DFT results

DFT (PBEsol) gives tetragonal KCo2SbAs [I4mm, tetragonal] (-2.25% [001] uniaxial strain) a density of electronic states g(E) within roughly 0.2 eV on either side of the Fermi level of 0.447 states/eV per atom, an E(ε) − E(0) of 1.284 meV per atom and an applied uniaxial stress (σ > 0 for tension) of -0.819 GPa.